First-principles data

In experiments on Li2CO3 (C2/c), the density is 2.1 g/cm³ (zabuyelite, single crystal, calculated from unit cell, X-ray density).
Task: estimate the r2SCAN+rVV10 result for zabuyelite (Li2CO3) (space group C2/c).
Answer: density 2.11 g/cm³ and cohesive energy 5.29 eV per atom

Task: estimate the r2SCAN+U result for monoclinic MoFeF₆ (space group P2/c).
Answer: max. AM spin splitting 0.08 eV, mean altermagnetic spin-splitting energy ⟨ΔE⟩ 0.015 eV and energy of the lowest non-altermagnetic order relative to the lowest altermagnetic order 8.9 meV per magnetic atom